First-principles data

compound & space group & system & theory & work function Φ [eV] \\
\hline
NbSi & Pnma & (211) facet & DFT (r2SCAN) & 4.18 \\
C54 TiGe2 & Fddd & (101) facet & DFT (r2SCAN) & 4.31 \\
Pd3Zn & Pm-3m & (211) facet & DFT (r2SCAN) & 4.80 \\
Mn3Fe2Ge3 & P6_3/mcm & (0001) facet & DFT (r2SCAN) & 4.14 \\